DFT results

Br-terminated Si(001)-(2×1), neutral In atom on Si's site, slab model with a 2.36 nm² lateral cell
functional: r²SCAN+rVV10
mean In-host bond distance (In in the 6th atomic layer): 2.53 angstrom
mean In–host bond distance at a ninth-layer site: 2.53 angstrom
mean nearest-neighbour In–host distance in the top atomic layer at a site bared of its Br: 2.56 angstrom